| formula | system | theory | mean bond length d_O–Ge from the defect O to its 2 nearest Ge atoms (64-atom host supercell, 1×1×1 k-mesh) [angstrom] | mean bond length d_C–Ge from the defect C to its 4 nearest Ge atoms (64-atom host supercell, 1×1×1 k-mesh) [angstrom] |
|---|---|---|---|---|
| germanium | Oᵢ-C_Ge, Cs-symmetric defect with net charge 0, using measured cell parameters | DFT (PBEsol) | 1.780 | 2.074 |